Simulation summary

[ωB97M-V//r2SCAN+rVV10] YF3(010), reaction Y* + F* + HBr(g) → YBr* + HF(g) at a top Y atom (originally bonded to 8 F), 1.66 nm² cell (remark: not checked against measurements): reaction energy of the ligand's uptake = 0.03 eV
[RPBE//r2SCAN+rVV10] (100) facet of HfF4, reaction Hf(CF3COO)3* + F* + CF3COOH(g) → Hf(CF3COO)4* + HF(g) at a top Hf atom (originally bonded to 6 F), 1.52 nm² surface cell (remark: not checked against measurements; a state may be metastable): reaction energy of the ligand's uptake = 1.90 eV